Formula, Functional, Remark, net spin moment [μ_B/atom]
half-Heusler GdPdBi, HSEsol, in its own antiferromagnetic order, 0.00